1. InBP2(11-20) surface in R3m, No. 160, 5.4 Å thick film: GGA-PBEsol electron affinity 4.1 eV
2. Hg2ZnTe3(010) surface in Imm2, No. 44, 6.9 Å thick film: PBEsol+D3 electron affinity 3.7 eV
3. GeAsSe in Pnna, No. 52, 2D sheet, 1L nanosheet: LDA electron affinity 4.1 eV
4. ordered Cd0.5Zn0.5S(10-10) surface in P63mc, No. 186, 3.5 Å thick film: GGA-PBE electron affinity 3.8 eV